Simulation summary

Calculations on intermetallic Mg2NiZn3 [R-3m, No. 166] with PET-OMat-S (machine-learned potential) yield a lowest ω_opt(Γ) (< 0 if imaginary) of 91.10 cm-1.
Calculations on intermetallic ZrCu2Ni2Ga [Imm2, No. 44] with DFT-PBEsol (remark: without LO-TO splitting) yield a top zone-centre optical mode of 375 cm-1.
Calculations on Ga3PAs2 [Cmc21] with DFT (LDA) (remark: doubtful: it includes the strain energy of another functional's geometry) yield an E_f of -0.3 eV/atom.
Calculations on LuMnNiGe2 [I-4m2] with DFT-r2SCAN yield an average DOS within approximately ±0.4 eV of the Fermi level of 0.415 states/eV per atom, a near-EF spin polarization of -11.62 % and a maximum site-projected spin moment of 3.591 Bohr magnetons.
With DFT-HSE06, we obtain for intermetallic Zr4NiPd [I422, No. 97] a calculated electronic band gap of 0.0 eV.
Calculations on intermetallic Sc5Co4Ni [P4/mmm, No. 123] with DFT-HSE06 yield a calculated electronic band gap of 0.0 eV.
Calculations on Zr2SSe2Te [Cm, No. 8] ([010] axis strained uniaxially by -1.5%) with HSE06+D3(BJ) yield an average DOS within approximately ±0.2 eV of the Fermi level of 0.062 states/eV per atom, an E(ε) − E(0) of 1.936 meV/atom and a stress along the uniaxial loading direction (positive for tension) of -1.627 GPa.
With vdW-DF3-opt1, we obtain for GaPSSe3 [P1, No. 1] (ε_biax = +0.5% in the (001) plane) a mean atomic volume of 24 Å³/atom.